Simulation summary

Formula & Space group & Case & Functional & Remark & Result \\
\hline
zinc-blende GaP & F-43m & O on P's site next to interstitial H, in its lowest form at each charge & hybrid DFT (HSE06) & it may have changed its form; not checked against measurements & transition level above the valence band top at -2% biaxial strain in the (001) plane in the most favourable orientation (+2/0) 0.446 eV; transition level above the valence band top at +2% biaxial strain in the (001) plane in the most favourable orientation (+2/0) 0.620 eV \\
silicon & - & substitutional palladium dopant, lowest-energy structure taken separately for each charge & hybrid DFT (HSE06) & a charge isn't stable at this strain & transition level above the valence band top at -2% biaxial strain in the (001) plane in the most favourable orientation (+2/+1) -0.201 eV; transition level above the valence band top at +2% biaxial strain in the (001) plane in the most favourable orientation (+2/+1) -0.167 eV; transition level above the valence band top at -1% strain under uniaxial stress along [110] in the most favourable orientation (+2/+1) -0.051 eV; transition level above the valence band top at +1% strain under uniaxial stress along [110] in the most favourable orientation (+2/+1) -0.046 eV \\